DFT results

[r2SCAN] Y₆GeTe₃Se₂ (C2/m): unit-cell parameter a = 7.283 Å, b-axis lattice constant = 12.60 Å, unit-cell edge length c = 7.458 Å
[r2SCAN] A15 Mo₃Ge, Au replacing Mo (Au_Mo), on 1 of 24 sublattice sites: unit-cell parameter a = 4.948 Å, average bond length at the dopant site (14 nearest neighbors) = 2.906 Å, relative change in volume per atom = 0.814 %
[r2SCAN] CdCaPH (P6₃mc): unit-cell parameter a = 4.238 Å, unit-cell edge length c = 9.783 Å
[r2SCAN] YLa₃O₆ (R3̄), Ti replacing Y (Ti_Y) (site 1 of 2), on 1 of 4 sublattice sites: unit-cell parameter a = 10.17 Å, unit-cell edge length c = 11.45 Å, average bond length at the dopant site (6 nearest neighbors) = 2.091 Å, relative change in volume per atom = -2.341 %
[r2SCAN] Y3AgZn2 (P4/mmm): unit-cell parameter a = 3.584 Å, unit-cell edge length c = 10.74 Å, density = 6.082 g/cm3, mean nearest-neighbour distance = 3.093 Å, average bond length from Ag to its 8 closest atoms = 3.134 Å
[r2SCAN] TaTiO₄ (Cmm2), Sn replacing Ti (Sn_Ti) (site 2 of 3), on 1 of 6 sublattice sites: unit-cell parameter a = 6.656 Å, b-axis lattice constant = 6.750 Å, unit-cell edge length c = 9.273 Å, average bond length at the dopant site (6 nearest neighbors) = 2.227 Å, relative change in volume per atom = 2.606 %
[r2SCAN+rVV10] GeSe (R3̄m): unit-cell parameter a = 3.757 Å, unit-cell edge length c = 23.25 Å, density = 5.314 g/cm3, mean nearest-neighbour distance = 2.547 Å, average interlayer spacing = 3.876 Å; vs measured: GeSe (Pnma): density = 5.6 g/cm³
[r2SCAN] In₄PAsSb₂ (P3m1), Se replacing As (Se_As), on 1 of 4 sublattice sites: unit-cell parameter a = 4.461 Å, unit-cell edge length c = 14.57 Å, average bond length at the dopant site (4 nearest neighbors) = 2.796 Å, relative change in volume per atom = 0.988 %